DFT results

1. KTlZnBr4 in P21/m: r²SCAN+rVV10 shifted to the HSE06 gap n (E ∥ b, λ = 589 nm) 1.93, index of refraction for 589 nm light polarized perpendicular to the bc-plane 1.94, refractive index along the c axis at 589 nm 1.99
2. UPbTl2Se4 in No. 10: r²SCAN+rVV10 shifted to the HSE06 gap index of refraction at 589 nm along a principal axis tilted 53° from a 3.22, refractive index at 35° from [001] at a wavelength of 589 nm 3.24, n (E ∥ b, λ = 589 nm) 3.36
3. ZnMgSi2O6 orthopyroxene: r²SCAN shifted to the HSE06 gap na(589 nm) 1.68, n (E ∥ b, λ = 589 nm) 1.67, refractive index along the c axis at 589 nm 1.66
4. Cu3PSe4 in No. 31: r²SCAN shifted to the HSE06 gap na(589 nm) 3.16, n (E ∥ b, λ = 589 nm) 3.44, refractive index along the c axis at 589 nm 3.83
5. Ti2Sr2BaO7 in No. 139: r²SCAN shifted to the HSE06 gap ordinary refractive index at 589 nm 2.21, refractive index along the c axis at 589 nm 2.24
6. Pb3Se2I2 in No. 12: r²SCAN shifted to the HSE06 gap+SOC refractive index at 27° from [001] at a wavelength of 589 nm 3.67, index of refraction at 589 nm along a principal axis tilted 19° from a 4.28, n (E ∥ b, λ = 589 nm) 4.36
7. KCs3Sb2O5 in No. 8: r²SCAN+rVV10 shifted to the HSE06 gap index of refraction at 589 nm along a principal axis tilted 26° from a 1.82, n (E ∥ b, λ = 589 nm) 1.89, refractive index at 32° from [001] at a wavelength of 589 nm 1.92
8. TiPN3 in P-1: r²SCAN shifted to the HSE06 gap refractive index at 20° from [001] at a wavelength of 589 nm 2.83, refractive index n at 39° from [010] (λ = 589 nm) 3.20, index of refraction at 589 nm along a principal axis tilted 32° from a 3.44
9. SnPtTe in No. 29: r²SCAN shifted to the HSE06 gap na(589 nm) 5.38, n (E ∥ b, λ = 589 nm) 5.72, refractive index along the c axis at 589 nm 5.32
10. AmTlBr3 in No. 63: r²SCAN+rVV10 shifted to the HSE06 gap na(589 nm) 2.54, n (E ∥ b, λ = 589 nm) 2.24, refractive index along the c axis at 589 nm 2.27
11. C16H17ClN4OS in No. 2: r²SCAN+rVV10 shifted to the HSE06 gap index of refraction at 589 nm along a principal axis tilted 37° from a 1.71, refractive index at 21° from [001] at a wavelength of 589 nm 1.74, refractive index n at 31° from [010] (λ = 589 nm) 1.91
12. AcBeH5 in R-3c: r²SCAN shifted to the HSE06 gap ordinary refractive index at 589 nm 2.33, refractive index along the c axis at 589 nm 2.47
13. OsBr3Cl2 in No. 2: r²SCAN+rVV10 shifted to the HSE06 gap refractive index at 33° from [001] at a wavelength of 589 nm 2.61, index of refraction at 589 nm along a principal axis tilted 33° from a 3.15, refractive index n at 49° from [010] (λ = 589 nm) 3.37
14. NbLiBr6 in No. 148: r²SCAN+rVV10 shifted to the HSE06 gap ordinary refractive index at 589 nm 3.05, refractive index along the c axis at 589 nm 3.25
15. CdMg3RbSb3 in No. 25: r²SCAN+rVV10 shifted to the HSE06 gap na(589 nm) 3.81, n (E ∥ b, λ = 589 nm) 3.67, refractive index along the c axis at 589 nm 4.14
16. AuBa8Sb5 in No. 82: r²SCAN+rVV10 shifted to the HSE06 gap ordinary refractive index at 589 nm 3.66, refractive index along the c axis at 589 nm 3.59